DFT results

[vdW-DF2] GdCr₄C₄ (I4/m) (remark: doubtful: it includes the strain energy of another functional's geometry): energy of formation = -0.20 eV/atom
[PBEsol] Au₈In₂Bi (P1̄): energy of formation = -0.06 eV/atom
[TM] Zr7PtSi8 (Cm) (remark: doubtful: it includes the strain energy of another functional's geometry): energy of formation = -0.92 eV/atom
[OFR2] SrPdSb (P63/mmc): energy of formation = -0.93 eV/atom
[PET-MAD-S 1.6 (machine-learned potential)] Cs₂PdF₃Cl (Amm2): energy of formation = -2.21 eV/atom
[LDA] ZrTaS₂Te₂ (P3m1) (remark: doubtful: it includes the strain energy of another functional's geometry): energy of formation = -0.98 eV/atom
[PBEsol] Ge₅SnSe₄Te₂ (Pmm2): energy of formation = -0.05 eV/atom
[SCAN] PbSiO3 (Pmmn) (remark: doubtful: it includes the strain energy of another functional's geometry): energy of formation = -2.00 eV/atom; vs experiment: PbSiO3 (P2/c): formation enthalpy = -274.97 kcal/mol (298 K, crystalline)
[optPBE-vdW] PCl₅ (phosphorus pentachloride) (P2₁/c) (remark: doubtful: it includes the strain energy of another functional's geometry): energy of formation = -0.72 eV/atom; vs experiment: PCl5 (P4/n): formation enthalpy = -443.5 kJ/mol (298 K)
[HSE06] K3NaAu2As2 (Pm): energy of formation = -0.54 eV/atom
[r2SCAN] RbAuF₆ (R3̄): energy of formation = -1.69 eV/atom
[SCAN+rVV10] Cs₄KCuO₂Te (P4/mmm): energy of formation = -1.21 eV/atom
[r2SCAN] Na₂AgTlF₆ (R3): energy of formation = -2.25 eV/atom
[r2SCAN] YCu2BiO2Se2 (Cmm2), Cmm2 order: energy of formation = -1.48 eV/atom
[PBEsol] CuInOTe (P4/nmm): energy of formation = -0.61 eV/atom
[SevenNet-0+D3(BJ) (machine-learned potential)] BiSeCl (bismuth selenochloride) (P2₁/m) (remark: doubtful: it relaxed to a cell whose proportions differ from the given one's by over 8%): energy of formation = -0.77 eV/atom